compound, space group, theory, remark, enthalpy of formation [eV per atom]
V₃Re₄Si, "Pmmm, no. 47", SOGGA, doubtful: it includes the strain energy of another functional's geometry, -0.4